Simulation summary

r2SCAN run on rhombohedral Pb2CdV6O18 in R3m finished: net magnetic moment μ = 0.00 μB/atom
PBEsol+SOC run on tetragonal CeRu2As2 in I4/mmm, +2% biaxial strain in the (001) plane, other dimensions held finished: density of electronic states g(E) within roughly 0.2 eV on either side of the Fermi level = 1.458 states/eV per atom, largest single-site spin moment (m_max) = 0.547 μB, maximum absolute local orbital moment = 0.480 μB
r2SCAN+D3(BJ) run on trigonal Sb2Ga2SSe5 in P-3m1, +1% uniaxial strain along [11-20], other dimensions held finished: mean nearest-neighbour distance = 2.667 Å, shortest Sb nearest-neighbour distance = 2.741 Å, distance from antimony to the furthest atom in its first coordination sphere = 2.870 Å
r2SCAN run on monoclinic HfZrAg8 in C2/m finished: shortest Zr nearest-neighbour distance = 2.932 Å, distance from zirconium to the furthest atom in its first coordination sphere = 2.974 Å
HSE12s run on orthorhombic Cu5Fe in Cmmm finished: atomic volume = 12.7 Å^3/atom
r2SCAN run on orthorhombic Ag2TiS3 in Cmc21 finished: ρ = 4.437 g cm⁻³, mean nearest-neighbour distance = 2.333 Å, length of lattice vector a = 11.58 Å, lattice parameter b = 6.863 Å, c = 6.776 Å, average Ti-site bond length (4 nearest neighbors) = 2.289 Å
r2SCAN run on monoclinic ScHfFeGe2 in C2/m finished: atomic volume = 16.5 Å^3/atom
DD-RSH-CAM run on orthorhombic CBr2Se4 in Pna21, at 1 GPa finished: calculated band gap Eg = 2.35 eV
B3LYP run on orthorhombic KAsS3 in Immm finished: calculated direct band gap = 2.591 eV
r2SCAN run on cubic LuCu6N8 in Fm-3m finished: E_f = 0.61 eV/atom
r2SCAN run on orthorhombic CaAg2 in Imma, +2% biaxial strain in the (001) plane finished: E(ε) − E(0) = 3.385 meV per atom, average in-plane normal stress (+ tensile, − compressive) = 1.149 GPa
LDA run on trigonal Na2LiMnH6 in P-3m1 finished: polycrystalline shear modulus in the Voigt-Reuss-Hill approximation = 13.37 GPa, isotropic Young's modulus in the Voigt–Reuss–Hill (VRH) scheme = 33.01 GPa, elastic stiffness coefficient c11 = 51.72 GPa, elastic stiffness coefficient c12 = 12.69 GPa, elastic stiffness coefficient c13 = -2.84 GPa, elastic stiffness coefficient c33 = 68.86 GPa
MVS run on trigonal Ti3Mo2Cu in P-3m1, on the lattice of Ti3Ni2Cu finished: density of electronic states g(E) within roughly 0.2 eV on either side of the Fermi level = 0.747 states/eV per atom
HSE06+D3(BJ) run on orthorhombic C2H2N2S in Pnma, at 4 GPa finished: atomic volume = 11.2 Å^3/atom
PBEsol run on hexagonal GeCN2 in P63/mmc (remark: doubtful: the gap is so narrow that the bands may be crossed or inverted) finished: calculated direct band gap = 1.044 eV
PBEsol run on MoRh6Sn in P4/mmm, +2% biaxial strain in the (001) plane, other dimensions held finished: density of electronic states g(E) within roughly 0.2 eV on either side of the Fermi level = 0.688 states/eV per atom, E(ε) − E(0) = 19.82 meV per atom, average in-plane normal stress (+ tensile, − compressive) = 10.53 GPa
HSE06 run on monoclinic La4GeAsTe2 in P2/m finished: calculated band gap Eg = 0.00 eV
TM run on hexagonal SrHgAs in P-6m2 finished: density of electronic states g(E) within roughly 0.2 eV on either side of the Fermi level = 0.659 states/eV per atom, average Fermi velocity = 4.792 10⁵ m/s
rSCAN run on trigonal TaMoCo in P3m1 finished: net magnetic moment μ = 0.49 μB/atom
r2SCAN run on Co2Ga2Sn in P-3m1 finished: incompressibility = 145 GPa
vdW-DF-C09 run on WPt7 in I4/mmm finished: calculated band gap Eg = 0.00 eV
LDA run on rhombohedral Fe3N2 in R-3c, spins 120° order finished: density of electronic states g(E) within roughly 0.2 eV on either side of the Fermi level = 1.181 states/eV per atom, largest single-site spin moment (m_max) = 0.000 μB
r2SCAN run on tetragonal DyNb2Al4 in I4/mmm finished: net magnetic moment μ = 0.70 μB/atom
WC run on La2FeAlO6 in P4/mmm finished: net magnetic moment μ = 0.42 μB/atom
HSE06 run on tetragonal Ti4TaC5 in I4/m, at 10 GPa finished: atomic volume = 9.9 Å^3/atom
optB88-vdW run on trigonal GePbC2 in P3m1 finished: density of electronic states g(E) within roughly 0.4 eV on either side of the Fermi level = 0.125 states/eV per atom
HSEsol run on orthorhombic TaNbIr in Fmmm finished: calculated band gap Eg = 0.00 eV
LC-ωPBE run on CuAs2O6 in P-1, on the lattice of CuV2O6 finished: largest single-site spin moment (m_max) = 0.775 μB
r2SCAN run on tetragonal NbMo7 in P4/mmm, at 5 GPa finished: length of lattice vector a = 4.452 Å, c = 6.315 Å, ρ = 10.14 g cm⁻³, mean nearest-neighbour distance = 2.725 Å, shortest Mo nearest-neighbour distance = 2.720 Å, distance from molybdenum to the furthest atom in its first coordination sphere = 2.738 Å
OFR2 run on trigonal NbSi7C8 in P3m1 finished: reflectance (589 nm) = 28.80 %, refractive index at 589 nm = 3.292, extinction coefficient k at 589 nm = 0.265, refractive index at 193 nm = 3.639, extinction coefficient k at 193 nm = 1.799
WC run on cubic ScTiMn4 in F-43m, spins parallel finished: density of electronic states g(E) within roughly 0.2 eV on either side of the Fermi level = 1.212 states/eV per atom, spin polarization around the Fermi energy = 37.14 %, largest single-site spin moment (m_max) = 0.463 μB
PBEsol run on tetragonal Ti5Ni3 in P4/mmm, -2.4% biaxial strain in the (001) plane finished: density of electronic states g(E) within roughly 0.2 eV on either side of the Fermi level = 1.070 states/eV per atom, E(ε) − E(0) = 6.608 meV per atom, average in-plane normal stress (+ tensile, − compressive) = -2.652 GPa